First-principles data

With LAK with a full core hole on r2SCAN geometries, we obtain for an O atom (neighbours Ga at 1.84 Å (which has 5 O), Zn at 1.97 Å (4 O), In at 2.10 Å (4 O)) in amorphous form of InGaZnO4 (quenched sample no. 6, free of defects, convolved with a 1 eV broadening function, energies calibrated on the observed peak of ZnO) (remark: such values missed their lab check; a learned potential made the glass) an oxygen K-edge XAS onset (0.25 Mb cross-section threshold) of 531.01 eV, a center of gravity of the O K-edge absorption from 528 to 548 eV of 538.79 eV, an energy position of peak 1 of 3 in the O K-edge X-ray absorption near-edge structure of 534.6 eV, a position of the 2nd of 3 oxygen K-edge absorption peaks of 538.9 eV and an E_peak (O K-edge absorption, peak 3 of 3) of 545.5 eV.